{"formula": "TlCsAs2F12", "sg": "P-1, triclinic", "case": "under biaxial strain of -3.6% in the (001) plane", "xc": "DFT (PBE)", "mean electron effective mass [electron masses]": 1.02}
{"formula": "Ge4SnSiN8", "sg": "R3m, rhombohedral", "xc": "DFT (PBEsol)", "volume [Å³ per atom]": 10.2}
{"formula": "WReS4", "sg": "P21/m", "xc": "r²SCAN+D3(BJ)", "shortest distance from W to its first shell of neighbours [Å]": 2.386, "longest distance from W to its first shell of neighbours [Å]": 2.755}
{"formula": "GaScY6N8", "sg": "C2/m, monoclinic", "xc": "DFT (PBE)", "formation energy [eV per atom]": -1.47}
{"formula": "V3WO8", "sg": "C2/m, monoclinic", "xc": "hybrid DFT (HSE06)", "largest spin moment on one atom [μB]": 1.783}
{"formula": "Y3GaN4", "sg": "P3m1", "xc": "DFT (PBEsol)", "volume [Å³ per atom]": 16.0}
{"formula": "TaZrTe4", "sg": "P-3m1, trigonal", "case": "-1.5% [11-20] uniaxial strain", "xc": "DFT (LDA)", "density of states within about 0.2 eV of the Fermi level [states/eV per atom]": 0.549, "energy relative to the unstrained cell [meV/atom]": 1.717, "uniaxial stress, positive in tension [GPa]": -1.332}
{"formula": "Al2Cu3ScO6", "sg": "C2/m, monoclinic", "xc": "DFT (PBEsol)", "density [g/cm³]": 4.969, "mean distance to the nearest neighbour [Å]": 1.871, "lattice constant a [Å]": 5.139, "lattice constant b [Å]": 8.902, "lattice constant c [Å]": 5.887, "β of the conventional cell [°]": 106.9}
{"formula": "InBN2", "sg": "C2/m, monoclinic", "xc": "rVV10", "mean distance from the In site to its 3 nearest neighbours [Å]": 2.118}
{"formula": "GaInO3", "sg": "R-3, rhombohedral", "case": "under biaxial strain of +0.8% in the (0001) plane", "xc": "PBE+D3(BJ)", "mean electron effective mass [electron masses]": 0.17}
{"formula": "CdKSb", "sg": "P4/nmm, tetragonal", "case": "under biaxial strain of -1% in the (001) plane", "xc": "DFT (LDA)", "remark": "without LO-TO splitting", "highest zone-center phonon frequency [cm⁻¹]": 158}
{"formula": "Ag2Ba2PSb", "sg": "P-6m2, hexagonal", "case": "lattice fixed to that of Ba2Ag2PAs", "xc": "DFT (PBEsol)", "bulk modulus [GPa]": 71}
{"formula": "marcasite-type iron diselenide", "sg": "Pnnm, orthorhombic", "case": "under biaxial strain of -1% in the (010) plane", "lab value": "unstrained FeSe2 (Pnnm): band gap 0.9 eV", "xc": "GW (G0W0 from PBE)", "computed band gap [eV]": 0.60}
{"formula": "Mo4S7Se", "sg": "P3m1", "case": "at 3 GPa", "xc": "GFN1-xTB (tight binding)", "remark": "doubtful: it relaxed to a cell whose proportions differ from the given one's by over 8%", "computed smallest direct gap [eV]": 0.918}
{"formula": "SnSi4Ge5", "sg": "I-4, tetragonal", "xc": "DFT (r2SCAN)", "computed smallest direct gap [eV]": 1.472}
{"formula": "VTaTiSi6", "sg": "P2, monoclinic", "case": "under uniaxial strain of +3% in the [010] direction, other dimensions fixed", "xc": "DFT (r2SCAN)", "density of states within about 0.2 eV of the Fermi level [states/eV per atom]": 0.307, "energy relative to the unstrained cell [meV/atom]": 16.16, "uniaxial stress, positive in tension [GPa]": 12.40}
{"formula": "In3B2N5", "sg": "R3m, rhombohedral", "xc": "DFT (PBE)", "lowest optical phonon at the zone centre (negative if imaginary) [cm⁻¹]": -199.1}
{"formula": "TiAl2BaO6", "sg": "P4/mmm, tetragonal", "case": "lattice fixed to that of SrAl2TiO6", "xc": "DFT (PBE)", "computed band gap [eV]": 0.45}
{"formula": "SnPbSr2O6", "sg": "I4/m, tetragonal", "xc": "PBE0", "computed smallest direct gap [eV]": 2.732}
{"formula": "Si3Ge5", "sg": "Pm, monoclinic", "case": "under biaxial strain of +2% in the (010) plane", "xc": "DFT (PBE)", "volume [Å³ per atom]": 23.3}
{"formula": "V2S5", "sg": "I4/mmm", "case": "at 1.5 GPa", "xc": "DFT (r2SCAN)", "computed band gap [eV]": 0.00}
{"formula": "BaSrSi4", "sg": "I-4m2", "case": "+0.75% biaxial strain in the (001) plane", "xc": "DFT (PBEsol)", "lattice constant a [Å]": 4.531, "lattice constant c [Å]": 13.88, "density [g/cm³]": 3.930, "mean distance to the nearest neighbour [Å]": 2.636, "shortest distance from Si to its first shell of neighbours [Å]": 2.311, "longest distance from Si to its first shell of neighbours [Å]": 2.532}
{"formula": "Si2GeSn", "sg": "P3m1, trigonal", "case": "under biaxial strain of +1.2% in the (10-10) plane", "xc": "DFT (PBEsol)", "computed band gap [eV]": 0.00}
{"formula": "RuCu2Al6", "sg": "Fmmm", "xc": "DFT (PBE)", "volume [Å³ per atom]": 16.6}